monoclinic FePd2Pt2 (space group Cm, no. 8)
functional: DFT (PBEsol)
mixing energy relative to FePt4 and FePd4 in the I4/m structure: -11.61 meV per atom
Voigt-Reuss-Hill Poisson ratio ν_VRH: 0.346
v_L (polycrystal): 4.641 km s⁻¹
transverse sound velocity v_t of the polycrystalline aggregate: 2.251 km s⁻¹
Debye temperature from elastic constants: 310.4 K